Relaxed structures from a DFT study of interstitial V at the 30° Shockley partial in Si (Fd-3m)

They can include metastable forms and reference structures, such as a clean host or a free molecule. Learned potentials proposed many of the starting structures, and made any amorphous part.

The defect in the dipole's cell (Si576V, charge +1, net moment 2 μB), relaxed in r2SCAN:
577
Lattice="20.5541 -18.8822 0.9265 19.5229 18.8822 -0.7957 0 0 15.3992" pbc="T T T"
Si 11.992 9.029 -0.318
Si 27.566 9.824 -0.261
Si 25.376 6.677 -0.179
Si 25.36 9.025 -0.185
Si 14.231 9.81 -0.202
Si 14.259 12.177 -0.181
Si 16.548 3.532 -0.085
Si 23.227 3.532 -0.07
Si 16.498 5.888 -0.149
Si 23.169 5.884 -0.123
Si 18.723 6.668 -0.121
Si 18.705 9.025 -0.137
Si 20.927 9.809 -0.134
Si 20.938 12.165 -0.105
Si 16.501 12.952 -0.116
Si 23.157 12.951 -0.133
Si 23.193 15.307 -0.066
Si 21.018 2.74 -0.044
Si 16.561 15.311 -0.043
Si 18.803 16.106 -0.018
Si 12.38 -0.412 0.14
Si 18.913 -0.399 0.082
Si 14.552 0.389 0.068
Si 21.118 0.386 0.062
Si 12.423 -2.779 0.265
Si 25.757 -2.749 0.253
Si 28.088 -6.661 0.403
Si 10.289 -6.036 0.435
Si 10.285 -3.727 0.436
Si 30.329 -3.444 0.444
Si 30.323 -5.836 0.504
Si 8.05 -6.726 0.557
Si 5.878 -2.773 0.67
Si 32.601 -2.721 0.827
Si 5.953 -0.392 0.848
Si 3.788 0.409 0.94
Si 39.555 -0.409 1.065
Si 37.365 0.396 1.117
Si 4.066 2.763 1.161
Si 6.334 3.53 1.242
Si 32.829 -0.381 1.279
Si 6.377 5.894 1.318
Si 33.139 3.608 1.42
Si 33.142 5.945 1.471
Si 8.626 6.648 1.518
Si 30.936 2.838 1.612
Si 28.693 6.71 1.61
Si 28.694 9.052 1.633
Si 10.875 9.84 1.579
Si 9.186 -0.625 1.716
Si 10.949 2.693 1.68
Si 13.135 5.879 1.681
Si 26.499 5.906 1.732
Si 15.355 9.03 1.737
Si 24.25 9.805 1.747
Si 13.172 3.516 1.762
Si 26.552 3.559 1.782
Si 19.842 5.882 1.814
Si 15.365 6.668 1.759
Si 22.059 6.669 1.802
Si 22.035 9.021 1.787
Si 17.587 9.81 1.784
Si 17.606 12.169 1.813
Si 24.252 12.153 1.774
Si 19.836 12.954 1.829
Si 28.821 -0.382 1.94
Si 24.477 0.39 1.939
Si 17.675 2.743 1.862
Si 24.355 2.743 1.853
Si 19.891 3.528 1.865
Si 19.888 15.31 1.9
Si 22.113 16.107 1.883
Si 15.596 -0.401 2.042
Si 22.271 -0.401 1.977
Si 11.246 0.367 2.036
Si 17.802 0.391 2.004
Si 17.974 -16.117 2.087
Si 20.198 -15.32 2.073
Si 20.244 -12.963 2.147
Si 20.178 -3.536 2.113
Si 15.726 -2.755 2.128
Si 22.396 -2.754 2.118
Si 15.83 -12.158 2.2
Si 22.473 -12.179 2.165
Si 15.827 -9.809 2.225
Si 22.488 -9.819 2.195
Si 18.042 -9.026 2.19
Si 24.721 -9.041 2.243
Si 18.017 -6.673 2.178
Si 24.709 -6.679 2.222
Si 13.573 -5.906 2.241
Si 20.235 -5.89 2.169
Si 13.528 -3.553 2.192
Si 26.9 -3.53 2.219
Si 11.391 -9.066 2.345
Si 26.94 -5.893 2.301
Si 9.17 -2.885 2.327
Si 29.124 -2.709 2.301
Si 30.889 0.589 2.26
Si 29.201 -9.852 2.402
Si 11.377 -6.727 2.37
Si 31.451 -6.659 2.463
Si 6.941 -5.954 2.498
Si 6.962 -3.616 2.546
Si 33.7 -5.906 2.661
Si 33.747 -3.542 2.735
Si 7.257 0.365 2.697
Si 36.015 -2.776 2.815
Si 2.718 -0.407 2.859
Si 0.528 0.399 2.91
Si 36.295 -0.421 3.036
Si 34.131 0.381 3.128
Si 7.478 2.706 3.15
Si 34.221 2.76 3.292
Si 32.046 6.706 3.424
Si 9.748 3.433 3.536
Si 29.856 3.684 3.507
Si 9.752 5.824 3.477
Si 29.801 6.042 3.543
Si 11.992 9.03 3.533
Si 11.987 6.649 3.578
Si 27.574 9.817 3.573
Si 14.316 2.735 3.728
Si 27.638 2.74 3.703
Si 16.492 5.884 3.7
Si 23.184 5.893 3.727
Si 18.717 6.666 3.728
Si 25.398 6.687 3.664
Si 18.704 9.024 3.711
Si 25.362 9.034 3.663
Si 14.23 9.814 3.65
Si 20.927 9.809 3.715
Si 14.253 12.183 3.674
Si 20.943 12.166 3.743
Si 16.495 12.954 3.74
Si 23.166 12.951 3.716
Si 21.015 2.741 3.799
Si 16.541 3.526 3.767
Si 23.22 3.54 3.757
Si 16.549 15.314 3.817
Si 23.215 15.309 3.779
Si 18.789 16.106 3.839
Si 18.955 -0.397 3.92
Si 25.518 -0.406 3.911
Si 14.439 0.386 3.949
Si 21.161 0.389 3.899
Si 27.695 0.377 3.854
Si 21.28 -16.116 3.993
Si 16.9 -15.313 4.035
Si 23.521 -15.322 4.019
Si 19.057 -2.751 4.027
Si 12.226 -0.429 4.046
Si 16.926 -12.957 4.105
Si 23.577 -12.963 4.094
Si 19.144 -12.171 4.081
Si 19.149 -9.815 4.111
Si 21.372 -9.033 4.117
Si 21.351 -6.677 4.103
Si 16.905 -5.893 4.104
Si 23.577 -5.9 4.132
Si 16.849 -3.54 4.052
Si 23.524 -3.544 4.066
Si 12.416 -2.775 4.122
Si 25.745 -2.753 4.108
Si 25.819 -12.188 4.16
Si 12.513 -9.841 4.236
Si 25.844 -9.82 4.182
Si 14.718 -9.032 4.16
Si 14.694 -6.682 4.154
Si 28.084 -9.041 4.3
Si 28.092 -6.661 4.252
Si 10.247 -5.914 4.29
Si 30.331 -5.842 4.35
Si 10.226 -3.553 4.299
Si 30.345 -3.454 4.288
Si 8.046 -6.718 4.407
Si 5.918 -2.792 4.513
Si 6.133 -0.43 4.636
Si 32.629 -2.735 4.655
Si 3.925 0.391 4.744
Si 30.929 0.591 4.712
Si 32.991 -0.404 5.025
Si 39.494 -0.408 4.955
Si 37.302 0.396 5.02
Si 4.085 2.755 5.001
Si 6.347 3.519 5.076
Si 33.163 3.625 5.227
Si 6.386 5.888 5.159
Si 33.16 5.955 5.32
Si 30.995 2.814 5.417
Si 8.631 6.646 5.363
Si 10.874 9.842 5.43
Si 10.921 2.679 5.545
V 28.727 4.381 5.531
Si 13.125 5.869 5.534
Si 28.69 6.809 5.504
Si 28.689 9.128 5.515
Si 13.157 3.501 5.616
Si 26.442 3.515 5.637
Si 26.476 5.91 5.604
Si 15.359 6.661 5.609
Si 22.056 6.667 5.648
Si 15.354 9.024 5.585
Si 22.032 9.019 5.637
Si 17.587 9.805 5.633
Si 24.247 9.799 5.6
Si 24.247 12.147 5.63
Si 28.989 -0.373 5.696
Si 17.68 2.744 5.709
Si 24.267 2.718 5.707
Si 19.895 3.529 5.715
Si 19.84 5.882 5.658
Si 17.61 12.164 5.659
Si 19.84 12.952 5.676
Si 19.895 15.309 5.743
Si 22.123 16.107 5.723
Si 15.631 -0.401 5.846
Si 17.827 0.392 5.825
Si 24.446 0.369 5.84
Si 17.961 -16.117 5.95
Si 20.188 -15.318 5.932
Si 22.241 -0.406 5.858
Si 20.239 -12.961 6.001
Si 15.843 -12.151 6.046
Si 22.469 -12.174 6.019
Si 22.489 -9.814 6.046
Si 18.044 -9.024 6.041
Si 18.016 -6.672 6.032
Si 20.233 -5.891 6.022
Si 13.534 -3.555 6.04
Si 20.174 -3.538 5.966
Si 15.732 -2.755 5.969
Si 22.392 -2.758 5.973
Si 11.089 0.347 5.987
Si 15.829 -9.804 6.077
Si 24.722 -9.034 6.095
Si 24.716 -6.671 6.072
Si 13.58 -5.908 6.084
Si 26.951 -5.882 6.149
Si 26.918 -3.514 6.067
Si 29.156 -2.701 6.14
Si 11.409 -9.064 6.169
Si 11.382 -6.726 6.171
Si 29.202 -9.853 6.251
Si 31.446 -6.657 6.318
Si 9.144 -2.875 6.305
Si 6.934 -5.959 6.355
Si 6.943 -3.621 6.425
Si 33.691 -5.898 6.519
Si 33.732 -3.529 6.601
Si 35.995 -2.765 6.676
Si 2.779 -0.405 6.655
Si 0.587 0.398 6.72
Si 7.091 0.393 6.65
Si 36.154 -0.401 6.931
Si 9.142 -0.622 6.96
Si 33.945 0.422 7.04
Si 7.449 2.724 7.02
Si 34.166 2.783 7.148
Si 9.745 5.83 7.331
Si 32.036 6.713 7.257
Si 9.733 3.441 7.392
Si 29.926 3.483 7.438
Si 29.834 5.91 7.419
Si 11.983 6.649 7.429
Si 11.992 9.029 7.381
Si 27.652 2.779 7.549
Si 16.497 5.888 7.549
Si 25.367 6.662 7.541
Si 25.352 9.014 7.514
Si 14.232 9.81 7.497
Si 27.551 9.832 7.456
Si 14.258 12.178 7.518
Si 27.869 0.43 7.63
Si 14.329 2.735 7.574
Si 16.548 3.532 7.615
Si 23.208 3.534 7.645
Si 23.156 5.884 7.58
Si 18.722 6.668 7.578
Si 18.704 9.024 7.562
Si 20.926 9.807 7.567
Si 20.937 12.164 7.595
Si 23.157 12.95 7.569
Si 16.5 12.953 7.584
Si 23.193 15.306 7.634
Si 25.65 -0.388 7.739
Si 21.004 2.736 7.656
Si 16.56 15.312 7.657
Si 18.802 16.106 7.682
Si 21.292 -16.116 7.837
Si 12.379 -0.412 7.839
Si 18.911 -0.4 7.782
Si 14.551 0.388 7.767
Si 21.116 0.383 7.764
Si 16.87 -15.317 7.893
Si 23.532 -15.324 7.86
Si 23.583 -12.964 7.938
Si 19.137 -12.172 7.935
Si 16.84 -3.539 7.904
Si 23.537 -3.531 7.915
Si 19.048 -2.753 7.88
Si 16.916 -12.96 7.961
Si 25.825 -12.194 8.005
Si 19.149 -9.815 7.962
Si 25.846 -9.825 8.03
Si 14.712 -9.035 8.012
Si 21.374 -9.03 7.968
Si 14.683 -6.684 8.008
Si 21.358 -6.672 7.952
Si 16.895 -5.893 7.956
Si 23.585 -5.89 7.981
Si 12.423 -2.78 7.965
Si 25.766 -2.742 7.956
Si 12.496 -9.821 8.095
Si 28.085 -9.042 8.148
Si 28.089 -6.661 8.104
Si 10.288 -6.037 8.136
Si 10.284 -3.727 8.135
Si 30.332 -3.447 8.148
Si 30.325 -5.838 8.205
Si 8.045 -6.718 8.259
Si 5.877 -2.773 8.371
Si 32.602 -2.719 8.527
Si 5.952 -0.392 8.548
Si 3.788 0.409 8.64
Si 39.553 -0.408 8.765
Si 37.362 0.397 8.817
Si 4.066 2.764 8.861
Si 6.334 3.529 8.942
Si 32.828 -0.378 8.981
Si 6.378 5.894 9.018
Si 33.132 3.614 9.118
Si 33.133 5.95 9.175
Si 8.627 6.647 9.218
Si 28.681 6.717 9.32
Si 28.689 9.056 9.337
Si 10.876 9.84 9.279
Si 9.186 -0.626 9.416
Si 10.95 2.693 9.379
Si 30.936 2.864 9.422
Si 13.135 5.879 9.38
Si 26.491 5.898 9.45
Si 15.355 9.03 9.436
Si 13.173 3.516 9.462
Si 26.537 3.553 9.483
Si 19.834 5.88 9.514
Si 15.365 6.668 9.459
Si 22.049 6.664 9.507
Si 22.032 9.017 9.489
Si 17.587 9.81 9.484
Si 24.248 9.797 9.451
Si 24.252 12.147 9.474
Si 17.606 12.169 9.512
Si 19.835 12.953 9.529
Si 28.83 -0.379 9.646
Si 24.48 0.39 9.642
Si 17.674 2.742 9.564
Si 24.344 2.742 9.557
Si 19.89 3.526 9.572
Si 19.887 15.31 9.6
Si 22.113 16.107 9.582
Si 15.595 -0.401 9.741
Si 22.273 -0.402 9.678
Si 11.246 0.367 9.736
Si 17.8 0.39 9.704
Si 17.967 -16.117 9.791
Si 20.193 -15.319 9.775
Si 20.243 -12.962 9.848
Si 20.179 -3.536 9.812
Si 15.725 -2.755 9.828
Si 22.397 -2.754 9.819
Si 15.824 -12.155 9.898
Si 22.472 -12.178 9.866
Si 15.825 -9.807 9.927
Si 22.488 -9.819 9.895
Si 18.041 -9.025 9.89
Si 24.721 -9.04 9.943
Si 18.017 -6.673 9.878
Si 24.71 -6.678 9.922
Si 13.572 -5.907 9.941
Si 20.235 -5.89 9.869
Si 13.527 -3.554 9.891
Si 26.905 -3.528 9.921
Si 11.389 -9.066 10.048
Si 26.942 -5.891 10.001
Si 9.17 -2.886 10.027
Si 29.129 -2.706 10.002
Si 30.897 0.592 9.976
Si 29.201 -9.852 10.102
Si 11.376 -6.728 10.07
Si 31.451 -6.66 10.164
Si 6.939 -5.954 10.204
Si 6.96 -3.616 10.247
Si 33.7 -5.906 10.361
Si 33.747 -3.542 10.436
Si 7.257 0.364 10.397
Si 36.014 -2.775 10.516
Si 2.717 -0.407 10.558
Si 0.527 0.399 10.609
Si 36.294 -0.42 10.736
Si 34.13 0.381 10.829
Si 7.479 2.705 10.85
Si 34.204 2.762 11.001
Si 32.028 6.719 11.121
Si 9.748 3.432 11.236
Si 9.753 5.824 11.177
Si 29.788 6.031 11.25
Si 11.992 9.03 11.233
Si 29.774 3.725 11.27
Si 11.988 6.649 11.278
Si 14.23 9.813 11.35
Si 27.578 9.81 11.289
Si 14.316 2.735 11.429
Si 27.643 2.765 11.409
Si 16.49 5.883 11.401
Si 23.173 5.882 11.427
Si 18.715 6.666 11.43
Si 25.381 6.677 11.38
Si 18.703 9.023 11.411
Si 25.364 9.026 11.365
Si 20.926 9.808 11.417
Si 14.253 12.182 11.374
Si 20.944 12.165 11.442
Si 16.495 12.954 11.44
Si 23.166 12.95 11.415
Si 27.694 0.398 11.541
Si 21.022 2.74 11.503
Si 16.541 3.526 11.469
Si 23.228 3.529 11.478
Si 16.549 15.313 11.516
Si 23.215 15.308 11.478
Si 18.789 16.106 11.538
Si 18.955 -0.397 11.619
Si 25.522 -0.402 11.615
Si 14.438 0.385 11.649
Si 21.16 0.388 11.599
Si 21.278 -16.116 11.692
Si 16.887 -15.313 11.739
Si 23.52 -15.322 11.719
Si 19.057 -2.75 11.727
Si 12.226 -0.43 11.746
Si 16.918 -12.958 11.806
Si 23.577 -12.963 11.793
Si 19.138 -12.172 11.781
Si 19.147 -9.815 11.812
Si 21.371 -9.034 11.816
Si 21.351 -6.677 11.803
Si 16.905 -5.892 11.804
Si 23.577 -5.899 11.831
Si 16.849 -3.54 11.752
Si 23.525 -3.543 11.766
Si 12.416 -2.776 11.822
Si 25.745 -2.749 11.807
Si 25.819 -12.188 11.86
Si 12.511 -9.833 11.943
Si 25.845 -9.82 11.882
Si 14.716 -9.028 11.862
Si 14.694 -6.68 11.854
Si 28.085 -9.041 11.999
Si 28.093 -6.661 11.952
Si 10.245 -5.916 11.992
Si 10.226 -3.555 11.999
Si 30.346 -3.454 11.989
Si 8.046 -6.725 12.108
Si 30.331 -5.842 12.05
Si 5.918 -2.792 12.214
Si 6.133 -0.43 12.336
Si 32.63 -2.737 12.357
Si 3.925 0.391 12.443
Si 30.937 0.604 12.429
Si 32.991 -0.407 12.727
Si 39.495 -0.408 12.655
Si 37.302 0.395 12.72
Si 4.086 2.755 12.699
Si 6.348 3.519 12.775
Si 33.136 3.614 12.945
Si 6.386 5.887 12.859
Si 33.142 5.951 13.021
Si 30.938 2.859 13.078
Si 8.632 6.645 13.063
Si 10.874 9.842 13.13
Si 10.921 2.679 13.244
Si 13.125 5.868 13.234
Si 28.692 6.726 13.212
Si 28.688 9.061 13.208
Si 13.157 3.5 13.316
Si 26.533 3.548 13.335
Si 26.496 5.9 13.296
Si 15.359 6.66 13.31
Si 22.055 6.665 13.35
Si 15.354 9.024 13.285
Si 22.034 9.017 13.337
Si 17.587 9.805 13.333
Si 24.249 9.8 13.299
Si 24.248 12.148 13.329
Si 28.983 -0.361 13.395
Si 17.683 2.744 13.41
Si 24.338 2.743 13.411
Si 19.899 3.528 13.417
Si 19.84 5.881 13.36
Si 17.611 12.164 13.359
Si 19.84 12.952 13.375
Si 19.895 15.309 13.442
Si 22.123 16.107 13.422
Si 15.632 -0.401 13.546
Si 17.828 0.392 13.524
Si 24.439 0.39 13.534
Si 17.958 -16.118 13.649
Si 20.186 -15.319 13.631
Si 22.244 -0.404 13.556
Si 20.237 -12.961 13.699
Si 15.829 -12.154 13.746
Si 22.467 -12.174 13.717
Si 22.488 -9.815 13.745
Si 18.041 -9.025 13.741
Si 18.015 -6.673 13.732
Si 20.232 -5.892 13.721
Si 13.534 -3.556 13.74
Si 20.175 -3.538 13.665
Si 15.732 -2.755 13.669
Si 22.39 -2.756 13.671
Si 11.09 0.347 13.687
Si 15.826 -9.806 13.777
Si 24.722 -9.035 13.794
Si 24.715 -6.672 13.771
Si 13.578 -5.908 13.784
Si 26.95 -5.881 13.847
Si 26.917 -3.514 13.765
Si 29.153 -2.693 13.836
Si 11.389 -9.067 13.872
Si 11.38 -6.73 13.871
Si 29.202 -9.854 13.95
Si 31.446 -6.657 14.017
Si 9.144 -2.875 14.005
Si 6.936 -5.961 14.056
Si 6.944 -3.623 14.125
Si 33.691 -5.9 14.219
Si 33.733 -3.532 14.301
Si 7.092 0.393 14.35
Si 35.996 -2.767 14.376
Si 2.78 -0.406 14.354
Si 0.587 0.398 14.419
Si 36.159 -0.404 14.632
Si 9.142 -0.622 14.66
Si 33.951 0.416 14.739
Si 7.449 2.724 14.72
Si 34.168 2.777 14.849
Si 9.745 5.83 15.031
Si 32.033 6.718 14.969
Si 9.732 3.441 15.092
Si 29.843 3.55 15.072
Si 29.834 5.908 15.089
Si 11.983 6.649 15.129
Si 27.841 0.417 15.332
Si 14.329 2.736 15.274
Si 27.657 2.763 15.252
Si 25.631 -0.399 15.43
Si 21.294 -16.116 15.534
Si 16.87 -15.318 15.593
Si 23.533 -15.324 15.558
Si 23.583 -12.965 15.636
Si 19.135 -12.174 15.633
Si 16.841 -3.538 15.604
Si 23.531 -3.537 15.613
Si 19.049 -2.751 15.578
Si 16.913 -12.96 15.657
Si 25.825 -12.194 15.703
Si 19.148 -9.817 15.661
Si 25.846 -9.825 15.729
Si 14.711 -9.032 15.712
Si 21.372 -9.033 15.667
Si 14.684 -6.683 15.706
Si 21.355 -6.676 15.651
Si 16.895 -5.891 15.656
Si 23.582 -5.895 15.68
Si 12.497 -9.818 15.791
Si 28.084 -9.042 15.847
